DFT results

RbAgF3 (I4/mcm) (r2SCAN structure) was studied in r2SCAN + Boltzmann transport with a constant mean free path (remark: this method missed its lab check; the mean Hall coefficient's sign depends on the scattering that is assumed; the bands' parts of the mean Hall coefficient nearly cancel, so unequal scattering could change even its sign), where its ordinary weak-field Hall coefficient at 295 K (negative if electron-like) (field along a) equals -6.50 ×10⁻¹⁰ m³/C, its ordinary weak-field Hall coefficient at 295 K (negative if electron-like) (field along c) equals 3.13 ×10⁻¹⁰ m³/C and its ordinary weak-field Hall coefficient at 295 K (negative if electron-like) (averaged over directions) equals -3.29 ×10⁻¹⁰ m³/C.
the gas-phase dissociation Zr(NH2)2(NMe2) → Zr(NH2)(NMe2) + NH2 was studied in ωB97M-V//ωB97X-D3(BJ) (remark: not checked against measurements; a ground state's spin is unsure; spin-contaminated), where its bond dissociation energy at 0 K equals 4.49 eV.
Within transition-state theory on rev-vdW-DF2//r2SCAN+rVV10, the reaction O-H* + Mo(NtBu)2(NMe2)2 → O-Mo(NtBu)2(NMe2)* + HNMe2 (Mo(NtBu)2(NMe2)2 = bis(tert-butylimido)bis(dimethylamido)molybdenum) at a full inhibitor layer of bis(dimethylamino)dimethylsilane (bound by SiMe2(NMe2)2 + H* → SiC4H12N* + C2H7N; 1.8 per nm²), less one molecule per cell, on amorphous Al2O3 surface with an OH density of 7.2 nm⁻² (supercell area 1.11 nm², p_gas = 10 Pa) (remark: not checked against measurements; crowded by its periodic images; from a constrained structure, not a true saddle; one patch of a glass that a learned potential made; the slab has a lower form; the top may be a constrained point on the way into the layer; with estimated vibrations) is found to have a Arrhenius activation energy of the reaction from the adsorbed state (250 °C) of 0.83 eV and a log10 of the rate constant of the reaction from the adsorbed state in s⁻¹ (250 °C) of 4.0.
A Zn atom (bonded to 4 O; 3.49 Å from the defect) at an O vacancy (charge 0; the missing O was bonded to 2 In, 1 Ga and 1 Zn; nearest metals Zn at 1.8 Å, Ga at 1.9 Å, In at 2.6 Å, In at 2.6 Å and Ga at 3.3 Å) in amorphous InGaZnO4 of low density (4.75 g/cm³) was studied in r2SCAN meta-GGA (remark: not checked against measurements; a learned potential made the glass; with the core hole its sign may differ), where its initial-state Zn 1s binding-energy shift (relative to its element's mean in the defect-free film) equals -0.30 eV and its initial-state Zn 1s binding-energy shift (relative to the same atom without the defect) equals -0.36 eV.
Within r2SCAN meta-GGA, a K interstitial defect (K_{i}) in quartz (silica) (P3221) (spin-polarized, total moment 1 μB at charge state 0 and 0 μB at charge state -1, not the lowest-energy structure but a metastable one at charge state 0) (remark: one charge is never the lowest (negative U); such barriers missed their lab check, and real ones can be far lower) is found to have a classical capture barrier from the configuration-coordinate curves (electron capture at charge 0) of 0.01 eV, a Marcus capture barrier (electron capture at charge 0) of 0.00 eV, a classical capture barrier from the configuration-coordinate curves (hole capture at charge -1) of 1.68 eV and a Marcus capture barrier (hole capture at charge -1) of 0.75 eV.
the reaction BN(C(CH3)(NCH(CH3)2))(CH(CH3)2)* → iPr-amd* + B* on Co(0001) (iPr-amd: N,N'-diisopropylacetamidinate) was studied in rev-vdW-DF2, where its B-N distance in the transition state (breaking bond) equals 2.34 Å, its magnitude of the transition state's imaginary frequency (rigid slab) equals 48 cm-1, its net Bader charge on the adsorbate in the transition state equals -0.42 e and its zero-point correction to the forward barrier equals -0.08 eV.
Within transition-state theory on optB88-vdW//r2SCAN+rVV10, the reaction O-H* + Hf(NMe2)4 → O-Hf(NMe2)3* + HNMe2 (Hf(NMe2)4 = tetrakis(dimethylamido)hafnium) at a full inhibitor layer of (dimethylamino)trimethylsilane (bound by SiMe3(NMe2) + H* → SiC3H9* + C2H7N; 2.5 per nm²) on amorphous HfO2 surface with an OH density of 6.7 nm⁻² (supercell area 1.19 nm², p_gas = 10 Pa) (remark: not checked against measurements; a surface atom is drawn up, over an unknown barrier; one patch of a glass that a learned potential made; the top may be a constrained point on the way into the layer; with estimated vibrations) is found to have a log10 of the reverse rate constant in s⁻¹ (250 °C) of 5.5.
The reaction SiMe2(nBu)(NMe2) → C8H20NSi* + H* (by C-H scission, on the surface's metal atoms; SiMe2(nBu)(NMe2) = butyl(dimethylamino)dimethylsilane) on clean (100)-oriented TiN surface (supercell area 1.16 nm², p_gas = 10 Pa) was studied in transition-state theory on optB88-vdW//r2SCAN+rVV10 (remark: r2SCAN+rVV10 missed its lab check on sticking probabilities; crowded by its periodic images), where its Arrhenius activation energy of the reaction from the adsorbed state (250 °C) equals 1.40 eV, its log10 of the rate constant of the reaction from the adsorbed state in s⁻¹ (250 °C) equals -1.1, its log10 of the reverse rate constant in s⁻¹ (250 °C) equals 1.5 and its log10 of the reaction probability per collision (250 °C) equals -7.9.
a free pair of neutral palladium atoms (lowest state found, E(AB) − E(A) − E(B)) was studied in scalar-relativistic ωB97M-V (remark: not checked against measurements), where its interaction energy (1.4 Å apart) equals 36.80 eV, its interaction energy (1.5 Å apart) equals 23.24 eV, its interaction energy (1.6 Å apart) equals 14.59 eV, its interaction energy (1.8 Å apart) equals 5.675 eV, its interaction energy (2 Å apart) equals 1.948 eV and its interaction energy (2.2 Å apart) equals 0.268 eV.
the CF2 + Cl⁺ + 2e⁻ channel in the electron ionization of gas-phase CF2Cl was studied in CCSD(T)//ωB97X-D3(BJ) (remark: not checked against measurements), where its thermochemical threshold energy at 0 K equals 14.88 eV.
PH3 adsorption on fluorinated rutile-phase SnO2(110) (4.7 F_t and 4.7 F_br per nm²) (adsorbed as the whole molecule, 0.78 per square nanometre) was studied in r2SCAN+rVV10 (remark: not checked against measurements; depends on the slab's thickness; at best metastable, as a reacted form is lower in r2SCAN+rVV10), where its adsorption energy (negative if bound) equals -0.41 eV.
Within r2SCAN meta-GGA, the fcc Ir(111) / Si-terminated fluorite NiSi2(111) junction (stacking from bottom to top, 13:7 coincidence cell, strain ≤ 1.4%, close-packed rows rotated by 5° from one crystal to the next) (remark: this method missed its lab check; an idealized interface) is found to have a work of adhesion (between the lower Ir and the upper NiSi2) of 3.63 J/m².